{"formula": "non-crystalline In–Ga–Zn oxide with [In]:[Ga]:[Zn] = 2:2:1", "case": "O atom (bonded to 2 In and 1 Ga at 1.81 to 2.13 Å) (the lower in coupling of 2 such), melt-quench model no. 3, without defects", "xc": "r2SCAN with semicore states", "remark": "such values missed their lab check; a learned potential made the glass", "quadrupole coupling C_Q of ¹⁷O [MHz]": 4.71}